First-principles data

A neutral N vacancy (site 4 of 7) in Ga6Al2N7P (P3m1) (48-atom cell, from the pure elements) was studied in PET-OMat-S (machine-learned potential), where its formation energy equals 3.10 eV. Within PBEsol, a (101)-oriented film of intermetallic Mg2Y3Sc (approximately 14 Å in thickness, {301}-oriented in the parent tetragonal frame, indium in place of the outermost magnesium) is found to have a density of states within about 0.2 eV of the Fermi energy of 1.434 states/eV per atom. Within r2SCAN, a Hf-for-Y substitution in YAG (Al5Y3O12) (1 in every 12 substituted) (remark: doubtful: two programs disagree under PBEsol) is found to have a substitutional energy of 2.66 eV. A neutral native Ir interstitial in magnesium iridium silicide (Mg2IrSi2) (P4/mbm, no. 127) (40-atom supercell, referenced to the pure elements) was studied in PBEsol, where its formation energy equals -0.20 eV.